formula  symmetry  theory  result  experiment
CsNb2O4F3  No. 42  r2SCAN+rVV10  volume per atom 13.9 Å³ per atom  -
K2BaGeS4  No. 36  GGA-PBE  heat of formation -1.23 eV/atom  -
Cs3Au3P2  No. 166  r2SCAN+rVV10  density ρ 6.99 g/cc; energy above the convex hull of competing phases -132 meV atom⁻¹; E_coh 3.21 eV/atom  -
Y5FeSb3  No. 193  r²SCAN  maximum local moment m_max 2.47 μB; volume magnetization μ0M 0.01 T; unsigned degree of spin polarisation at EF 18 %; ferromagnetic stabilization energy relative to the lowest competing magnetic order 91 meV per magnetic atom  -
Zn2NI  Pnma  r²SCAN  density ρ 5.69 g/cc; energy above the convex hull of competing phases -57 meV atom⁻¹; E_coh 2.59 eV/atom  -
CoTeO4  No. 109  r2SCAN+U  maximum local moment m_max 2.58 μB; volume magnetization μ0M 0.00 T; unsigned degree of spin polarisation at EF 0.0 %; ferromagnetic stabilization energy relative to the lowest competing magnetic order -13 meV per magnetic atom  -
CrSbSe3  Pnma  HSE  computed smallest direct band-gap energy Eg,dir 1.55 eV  -
CaMg3VO5  No. 160  r²SCAN  magnetic moment 0.00 Bohr magnetons per atom  -
GdScPt2  No. 62  r²SCAN  density ρ 11.87 g/cc; energy above the convex hull of competing phases 84 meV atom⁻¹; E_coh 6.07 eV/atom; D(EF) 0.54 per eV per atom  -
NaOH (caustic soda)  No. 14  r2SCAN+rVV10  heat of formation -1.47 eV/atom  NaOH (β): formation enthalpy -426.6 kJ/mol
CuZnGa4S8  P1  r²SCAN  volume per atom 20.7 Å³ per atom  -
TaNbS2Cl6  No. 9  r2SCAN+rVV10  heat of formation -1.42 eV/atom  -